DFT results

* C10H4Cl2N2S [P-1, triclinic], at 6 GPa: PBEsol+D3(BJ) calculated E_g^dir 1.110 eV
* Mg2HgS2Te [Imm2, orthorhombic]: vdW-DF (remark: doubtful: it includes the strain energy of another functional's geometry) formation enthalpy -1.00 eV per atom
* MgPd3Cu2 [P-3m1], +4.5% biaxial strain in the (10-10) plane: PET-OMAD-S (machine-learned potential) volume 14.3 Å³/atom
* PbZrO3 (lead zirconium oxide) [Amm2, orthorhombic], uniaxial [001] strain of +1.5%: r2SCAN+SOC hole conductivity effective mass (directional harmonic mean) 0.624 m_e, strain energy E_s 1.381 meV atom⁻¹, σ (uniaxial, tension positive) 1.995 GPa
* InAlN2 (indium aluminum nitride) [Pmc2_1, orthorhombic]: r²SCAN crystallographic density D_x 5.519 g cm⁻³, ⟨d_NN⟩ 1.956 angstrom, unit cell dimension a 3.294 angstrom, length of lattice vector b 5.773 angstrom, lattice parameter c 5.374 angstrom, mean bond length between the Al site and its 4 nearest neighbours 1.906 angstrom
* fcc Ar [Fm-3m, cubic], at 6 GPa: r2SCAN+D3(BJ) (remark: doubtful) hole conductivity effective mass (directional harmonic mean) 1.435 m_e
* intermetallic Mn3Fe7Ni2Pd2 [P4mm, tetragonal]: PBEsol (remark: doubtful) mean bond length between the Ni site and its 12 nearest neighbours 2.495 angstrom
* Li2ZnGeS4 [Pmn2_1, orthorhombic]: HSE06 calculated E_g^dir 3.503 eV, hole conductivity effective mass (directional harmonic mean) 0.817 m_e [expt.: Li2ZnGeS4 (β, monoclinic, Pc): band gap 3.49 eV]